Simulation summary

At the r²SCAN+rVV10 level, Ca₂AsP [P-6m2, no. 187] shows a mean atoms-in-molecules (AIM) basin volume for Ca of 14.6 Å3, a mean atoms-in-molecules (AIM) basin volume for As of 36.8 Å3 and a mean atoms-in-molecules (AIM) basin volume for P of 34.2 Å3.